crystal; space group; system; functional; d_NN(S–Bi) at q = 0 [Å]; off-center distance of the S dopant, charge state 0 [Å]
rhombohedral Bi2Te3; R-3m; S on Te's site, on the 6c site with 3 Bi + 2 Te neighbours at a mean 3.36 Å; HSE06; 2.75; 0.48